Simulation summary

orthorhombic CsBi2F7 (Cmmm) by r²SCAN -> mean atomic volume 19.6 Å3/atom